Computed values

O-vacancy center plus extra H in the near-interface region of the GeO2/Ge(001) structure, distance from interface 1 into the amorphous GeO2: 0.4 Å; TASK (remark: one site in one model; one charge is only metastable; the passivant doesn't stay bonded at the defect; the same calculation in HSE06 missed its lab check); defect level (+3/+2) above E_V of germanium: -0.67 eV; defect level (+3/+1) above E_V of germanium: -1.38 eV; defect level (+2/+1) above E_V of germanium: -2.09 eV; defect level (+1/0) above E_V of germanium: 1.06 eV